First-principles data

amorphous InGaZnO_x (In/Ga/Zn molar ratio 1/2/1), In atom (bonded to 6 O at 2.03 to 2.58 Å), melt-quench model no. 3, without defects
functional: HSE06 on r²SCAN geometries
remark: such values missed their lab check, which had only other elements; a learned potential made the glass; the sign means little, as η is near 1
¹¹⁵In C_Q: 329 MHz